Simulation summary

| Crystal | System | Theory | Remark | Activation energy from the local Arrhenius slope for gaseous product desorption at 250 °C [eV] | log10 of the desorption rate constant of the gaseous product in s⁻¹ at 250 °C |
|---|---|---|---|---|---|
| amorphous HfO2 with 6.7 OH per 100 Å² of surface | reaction FC6H4NH2* → FC6H4NH2 at a full inhibitor layer of FC6H4NH2 (bound by FC6H4NH2 + OH* → C6H5NF* + H2O; 3.3 per nm²), lateral cell area: 1.19 nm² | transition-state theory on HSE06-D3(BJ)//r²SCAN+rVV10 | r2SCAN+rVV10 missed its lab check on layers' densities and losses; one patch of a glass that a learned potential made | 1.30 | 5.6 |